gallium vacancy near the interface of SiO₂ with the two polar faces of Al₀.₂₅Ga₀.₇₅N, 5.8 Å into the Al0.25Ga0.75N from interface 1, the metal face, (0001), of Al0.25Ga0.75N against SiO2, at a site bonded to 4 N by r²SCAN (remark: one site in one model; the defect moves or rebonds away from this site; not converged with the cell's size; a broken-symmetry spin state; the same calculation in HSE06 missed its lab check) => transition level above valence band of Al0.25Ga0.75N (+2/0) 0.27 eV
an Al vacancy near the interface of Si3N4 on the polar faces of Al0.25Ga0.75N, 3.9 Å into the Al0.25Ga0.75N from interface 2, the N face, (000-1), of Al0.25Ga0.75N against Si3N4, at a site bonded to 4 N by HSE06 (remark: one site in one model; the defect moves or rebonds away from this site; this method missed its lab check) => transition level above valence band of Al0.25Ga0.75N (+3/+1) 1.03 eV, transition level below conduction band of Al0.25Ga0.75N (+3/+1) 2.69 eV, transition level above valence band of amorphous Si3N4 (+3/+1) 0.60 eV, transition level below conduction band of amorphous Si3N4 (+3/+1) 3.84 eV
Al₂O₃/Al₀.₂₅Ga₀.₇₅N(0001) with N_O near the interface, 1.0 Å into the amorphous Al2O3 from interface 1, the Ga face, (0001), of Al0.25Ga0.75N against Al2O3, at a site bonded to 2 Al + 1 Ga by TASK (remark: one site in one model; the glass itself may hold the carrier; includes a wider rearrangement of the stack; not converged with the cell's size; the same calculation in HSE06 missed its lab check) => transition level above valence band of Al0.25Ga0.75N (+2/0) 0.36 eV